We ran HSE06 hybrid DFT on monoclinic MnHgF2 in C2/m (+3% biaxial strain in the (001) plane) and found that its net magnetic moment μ is 0.0 Bohr magnetons per atom.

When tetragonal Sr2LuRuO6 in P4/mmm is calculated with optB86b-vdW+SOC (remark: not the ground state), the net magnetic moment μ is 0.2 Bohr magnetons per atom.

When monoclinic Co2PdCu2 in C2/m (spins 120° spiral) is calculated with DFT (PBEsol), the net magnetic moment μ is 0.0 Bohr magnetons per atom.

When Mn4Pt2CuAg in C222 (+1% biaxial strain in the (001) plane) is calculated with DFT (PBEsol), the net magnetic moment μ is 0.0 Bohr magnetons per atom.

When Fe6CoSi in P4/mmm is calculated with r2SCAN meta-GGA, the net magnetic moment μ is 2.0 Bohr magnetons per atom.

When Cr2Ir3Pt3 in Fmmm (on the lattice of Cr2Co3Ir3) is calculated with DFT (PBEsol), the net magnetic moment μ is 0.4 Bohr magnetons per atom.

We ran DFT (PBEsol) on tetragonal Co4Al3Si in P4/mmm (at 10 GPa) and found that its net magnetic moment μ is 0.1 Bohr magnetons per atom.

We ran LDA (VWN) on cubic EuHg in Pm-3m and found that its net magnetic moment μ is 3.5 Bohr magnetons per atom.